Simulation summary

bare, unpassivated (-111) surface of the monoclinic polymorph of HfO2, Cl atom (in Cl3Si; bonded to Si, and to Hf of the surface) of the adsorbed product of the step SiCl4 → SiCl3* + Cl*, θ = 0.76 nm⁻² by r²SCAN+rVV10 (remark: the product may have lower forms) => bonded Cl–Si distance 2.09 Å, interatomic distance of the Cl-Hf bond (adsorbate to substrate) 2.95 Å, vertical distance above the highest heavy atom of the adsorbate-free surface 1.7 Å